DFT results

- Cs₄Cu₃Ag [#25], under biaxial strain of +2% in the (001) plane: vdW-DF-cx (remark: doubtful) strain energy Es 1.912 meV atom⁻¹
- VFe₄AlSi₂ [#166], -2.25% equibiaxial strain in (101̄0), other strain components zero: GGA-PBEsol strain energy Es 22.29 meV atom⁻¹, direction-averaged in-plane stress σip (positive for tension) -15.80 GPa
- MgCu₂GeSe₄ [#121], under uniaxial strain of -3% in the [001] direction: r²SCAN strain energy Es 2.602 meV atom⁻¹, applied uniaxial stress (σ > 0 for tension) -1.194 GPa
- Al3BP3As [Pmm2], +1.5% biaxial strain in the (001) plane, other dimensions held: mBEEF strain energy Es 5.342 meV atom⁻¹, direction-averaged in-plane stress σip (positive for tension) 3.078 GPa
- ZrSe₂I₂ [#12], under biaxial strain of +2% in the (001) plane: DFT-LDA strain energy Es 5.234 meV atom⁻¹, direction-averaged in-plane stress σip (positive for tension) 1.324 GPa
- Cs₄Ca₂Te₃S [#8], under +4.5% shear between [001] and [010]: DFT-LDA strain energy Es 0.796 meV atom⁻¹, σ_shear 0.186 GPa
- K₂NaLiSSe [#25], under biaxial strain of -1% in the (100) plane: vdW-DF-C09 strain energy Es 0.886 meV atom⁻¹, direction-averaged in-plane stress σip (positive for tension) -0.578 GPa
- Sn₄GeSi₃ [#160], under +6.75% shear between [11̄00] and [0001]: HISS strain energy Es 14.55 meV atom⁻¹, σ_shear 2.577 GPa
- Hg₂Zn₃Se₄Te [#160], under biaxial strain of +1% in the (0001) plane: r²SCAN strain energy Es 1.574 meV atom⁻¹, direction-averaged in-plane stress σip (positive for tension) 0.941 GPa
- AlGaNP [#1], under uniaxial strain of +2.25% in the [100] direction: GGA-PBEsol strain energy Es 2.731 meV atom⁻¹, applied uniaxial stress (σ > 0 for tension) 2.924 GPa
- α-V₂O₅, under biaxial strain of -1.5% in the (100) plane: GGA-PBEsol strain energy Es 2.013 meV atom⁻¹, direction-averaged in-plane stress σip (positive for tension) -1.752 GPa
- KZrF₅ [#71], under biaxial strain of -1% in the (001) plane: r²SCAN strain energy Es 1.455 meV atom⁻¹, direction-averaged in-plane stress σip (positive for tension) -1.190 GPa
- Sr2AsBr [R-3m], +2.4% biaxial strain in the (0001) plane: PET-OMAD-S (machine-learned potential) strain energy Es 6.814 meV atom⁻¹, direction-averaged in-plane stress σip (positive for tension) 1.412 GPa
- Hf₅S₃Se₅Te₂ [#156], under biaxial strain of +4.5% in the (0001) plane: rVV10 strain energy Es 35.13 meV atom⁻¹, direction-averaged in-plane stress σip (positive for tension) 4.631 GPa
- SrBeSbH [#156], under uniaxial strain of +1.5% in the [0001] direction: r²SCAN strain energy Es 1.000 meV atom⁻¹, applied uniaxial stress (σ > 0 for tension) 1.123 GPa
- tetragonal BaO2 [I4/mmm], -1% uniaxial strain along [100]: PET-MAD-S 1.6 (machine-learned potential) strain energy Es 0.556 meV atom⁻¹, applied uniaxial stress (σ > 0 for tension) -1.029 GPa
- Sr2IrH5 [I4mm], +2.4% uniaxial strain along [001]: GGA-PBEsol strain energy Es 1.735 meV atom⁻¹, applied uniaxial stress (σ > 0 for tension) 1.970 GPa
- ZnV₂O₆ [#38], under biaxial strain of -1% in the (001) plane: r²SCAN strain energy Es 1.536 meV atom⁻¹, direction-averaged in-plane stress σip (positive for tension) -1.667 GPa
- LiAuH₂ [#166], under uniaxial strain of -3% in the [0001] direction: r²SCAN strain energy Es 3.045 meV atom⁻¹, applied uniaxial stress (σ > 0 for tension) -2.966 GPa
- NaLaRuH₆ [#216], under +6.75% shear between [001] and [110]: PET-OMAD-S (machine-learned potential) strain energy Es 3.457 meV atom⁻¹, σ_shear 1.620 GPa
- KGeO₆I [#149], uniaxial ε_[11̄00] = +2.4%, ε⊥ = 0: optB86b-vdW strain energy Es 4.404 meV atom⁻¹, applied uniaxial stress (σ > 0 for tension) 4.253 GPa
- rocksalt SnSe [#225], uniaxial ε_[110] = +2.4%, ε⊥ = 0: HSE12s strain energy Es 4.346 meV atom⁻¹, applied uniaxial stress (σ > 0 for tension) 2.110 GPa
- InAlSb₂ [#156], under biaxial strain of +1.5% in the (112̄0) plane: r²SCAN strain energy Es 4.519 meV atom⁻¹, direction-averaged in-plane stress σip (positive for tension) 1.480 GPa
- beta-W, under biaxial strain of -1.5% in the (001) plane: PET-OMat-S (machine-learned potential) strain energy Es 15.71 meV atom⁻¹, direction-averaged in-plane stress σip (positive for tension) -10.46 GPa
- Sn₂Pb₂S₂TeSe [#6], under uniaxial strain of +1.2% in the [100] direction: rVV10 strain energy Es 0.288 meV atom⁻¹, applied uniaxial stress (σ > 0 for tension) 0.248 GPa
- Ga₂S₂Te [#109], +1.5% equibiaxial strain in (110), other strain components zero: GGA-PBEsol strain energy Es 2.181 meV atom⁻¹, direction-averaged in-plane stress σip (positive for tension) 0.894 GPa
- BaSi2 [P4332], +2% biaxial strain in the (111) plane, other dimensions held: MACE-MPA-0 (machine-learned potential) strain energy Es 8.160 meV atom⁻¹, direction-averaged in-plane stress σip (positive for tension) 2.423 GPa
- Ga₇N₂P₂As₃ [#160], under biaxial strain of +1.5% in the (0001) plane: GGA-PBEsol strain energy Es 4.398 meV atom⁻¹, direction-averaged in-plane stress σip (positive for tension) 2.443 GPa
- Sb₂O₅ [#43], under biaxial strain of -2% in the (001) plane: GGA-PBEsol strain energy Es 3.242 meV atom⁻¹, direction-averaged in-plane stress σip (positive for tension) -1.768 GPa
- Mg₃V₂O₈ [#64], under biaxial strain of -0.5% in the (001) plane: GGA-PBEsol strain energy Es 0.389 meV atom⁻¹, direction-averaged in-plane stress σip (positive for tension) -1.130 GPa
- Zr3MnO [Pm-3m], -1% uniaxial strain along [110]: CHGNet 0.3.0 (machine-learned potential) strain energy Es 0.535 meV atom⁻¹, applied uniaxial stress (σ > 0 for tension) -0.814 GPa
- MgCd₂S₃ [#156], -3% equibiaxial strain in (0001), other strain components zero: MACE-MPA-0 (machine-learned potential) strain energy Es 18.07 meV atom⁻¹, direction-averaged in-plane stress σip (positive for tension) -4.062 GPa